First-principles data

Crystal	Space group	Case	Functional	Remark	Formation energy E_f [eV]
Al2S3	C2/m	neutral Al-on-S antisite (site 3 of 3), 60-atom cell, Al-rich	vdW-DF2	doubtful: it includes the strain energy of another functional's geometry	1.75
Ta4CoSi	I422	neutral antisite tantalum on the silicon sublattice, relative to the pure elements, supercell of 24 atoms	HSE06	doubtful: it includes the strain energy of another functional's geometry	4.19
Ga3AlAs3Sb	R3m	neutral antisite antimony on the arsenic sublattice (site 2 of 6), relative to the pure elements, supercell of 48 atoms	r2SCAN	-	0.53
MgCdO2	I-42d	neutral Mg vacancy, 32-atom cell, from the pure elements	HSE06	-	9.20
Ca5Zn2Al	Fmmm	neutral antisite zinc on the aluminum sublattice, relative to the pure elements, supercell of 32 atoms	vdW-DF3-opt2	doubtful: it includes the strain energy of another functional's geometry	0.14
Sn3Ge5Si4	Cm	neutral silicon vacancy (next to 3 Ge and 1 Si), relative to the pure elements, supercell of 36 atoms	LDA	doubtful: it includes the strain energy of another functional's geometry	1.59
LiF2H	R-3m	neutral hydrogen vacancy, relative to the pure elements, supercell of 32 atoms	SevenNet-l3i5 (machine-learned potential)	-	3.15
Cs5AuO2Se	P4/mmm	neutral antisite gold on the selenium sublattice, relative to the pure elements, supercell of 36 atoms	r2SCAN+D4	doubtful: it includes the strain energy of another functional's geometry	3.40
La7In	Fm-3m	neutral In-on-La antisite (next to 2 In and 10 La), 32-atom cell, La-rich	PBEsol	-	0.74
ordered AlP0.6As0.4	C2	neutral arsenic vacancy, relative to the pure elements, supercell of 30 atoms	SevenNet-0 (machine-learned potential)	-	3.61
LiNbTe2	P6_3/mmc	neutral antisite lithium on the niobium sublattice, relative to the pure elements, supercell of 32 atoms	MS0	doubtful: it includes the strain energy of another functional's geometry	1.42
SnGe2N4	Fd-3m	neutral nitrogen vacancy, relative to the pure elements, supercell of 28 atoms	LDA	doubtful: it includes the strain energy of another functional's geometry	2.42
strontium disilicide	R-3m	neutral silicon vacancy (site 1 of 2), Si-rich environment, 24 atoms per supercell	rev-vdW-DF2	doubtful: it includes the strain energy of another functional's geometry	2.33
SrMg2In9	P4/mmm	neutral antisite strontium on the indium sublattice (site 3 of 4), relative to the pure elements, supercell of 24 atoms	SevenNet-l3i5 (machine-learned potential)	-	-0.89
Pt5CdP	P4/mmm	neutral P-on-Pt antisite (11-fold site), 28-atom cell, from the pure elements	MACE-MPA-0 (machine-learned potential)	-	0.94
Zr7C2N5	C2/m	neutral antisite nitrogen on the carbon sublattice, relative to the pure elements, supercell of 42 atoms	HSE06	doubtful: it includes the strain energy of another functional's geometry	-1.66